DFT results

free-standing (101) slab of tetragonal (P42/nmc) HfO$_2$ with 6 cation layers, indexed on a 3.6 × 3.6 × 5.2 Å cell, with 2 H2O taken up on each face, doped with 2 Y for Hf and 1 O vacancy per 45 Å² cell, dopants in the second cation layer at the face with the lower vacuum level before doping
functional: PBEsol on r2SCAN+rVV10 geometries
remark: the same calculation in r2SCAN+rVV10 missed its lab check; the doped film is only metastable with the dopants in the middle
yttrium segregation energy with respect to the slab center (negative values favor segregation): 0.035 eV per Y

slab model of the orthorhombic Pca21 ZrO$_2$ (100) surface (free-standing, 6 cation layers), polarization along c, 1×2 supercell of 51 Å², unpassivated, 1 Y on Zr sites plus 1 H_i, dopants in the first subsurface cation layer
functional: LDA on r2SCAN+rVV10 geometries
remark: the same calculation in r2SCAN+rVV10 missed its lab check; the doped film is only metastable; includes a move of the H to the surface; the doped film is only metastable with the dopants in the middle
yttrium segregation energy with respect to the slab center (negative values favor segregation): -0.977 eV per Y